Simulation summary

corundum (aluminum(III) oxide), substitutional Si on the Al site (Si_Al), net spin 1 μB at charge 0 and 0 μB at charge -1, in a metastable form at charge 0 by HISS (remark: it has rearranged away from the named sites; one charge is never the lowest (negative U)) => mass-weighted displacement ΔQ between the charge states (0/-1) 1.94 amu^½ Å, largest displacement of an atom between the charge states (0/-1) 0.18 Å
zinc-blende SiGe (F-43m), Ga-vacancy pair (Ga_Si–V_Si), an ordered alloy, charge 0, spin 1/2, about C1 symmetry, nucleus: Ga with 4 Ge at 2.42 to 2.56 Å, part of the defect, 4.38 Å from the atom with the most spin by PBEsol on HSE06 geometries => net spin on the atom (in its Voronoi cell) 0.006 electrons